La2Ti4O11 (space group P63)
functional: r²SCAN
atomic volume: 11.4 Å³/atom

titanium technetium carbide (Ti$_2$Tc$_2$C$_3$) (space group No. 12)
functional: r²SCAN
atomic volume: 11.2 Å³/atom

beryllium zirconium nitride (BeZrN$_2$) (space group No. 122)
functional: r²SCAN
atomic volume: 10.1 Å³/atom

W$_{15}$Te$_6$Se$_{10}$S$_{14}$ (space group No. 174)
functional: r2SCAN+rVV10
atomic volume: 21.1 Å³/atom

InGaTeO6 (space group P42nm)
functional: HSE06
atomic volume: 11.3 Å³/atom

Hf-Be compound HfBe$_2$ (space group No. 191)
functional: r²SCAN
atomic volume: 13.1 Å³/atom

cerium hafnium oxide (CeHf$_7$O$_{16}$) (space group No. 111)
functional: r²SCAN
atomic volume: 14.5 Å³/atom

NiGe$_3$P$_4$ (space group No. 121)
functional: r²SCAN
atomic volume: 18.8 Å³/atom

titanium nitride (Ti$_4$N$_3$) (space group No. 139)
functional: r²SCAN
atomic volume: 10.8 Å³/atom

osmium germanide (OsGe$_2$) (space group No. 123)
functional: GGA-PBEsol
atomic volume: 16.2 Å³/atom

Li$_2$BaSiS$_4$ (space group No. 121)
functional: r²SCAN
atomic volume: 22.0 Å³/atom

CaAlZr6N8 (space group R3m)
functional: r²SCAN
atomic volume: 12.2 Å³/atom

Pt2TiO6 (space group C2/m)
functional: r2SCAN+U
atomic volume: 11.2 Å³/atom

Ho$_3$AsSeS (space group No. 12)
functional: r2SCAN+rVV10
atomic volume: 22.3 Å³/atom

ordered Mg$_{0.25}$Zn$_{0.75}$O (space group No. 221)
functional: r²SCAN
atomic volume: 9.6 Å³/atom

barium gold oxide (BaAu$_6$O$_4$) (space group No. 225)
functional: r²SCAN
atomic volume: 31.5 Å³/atom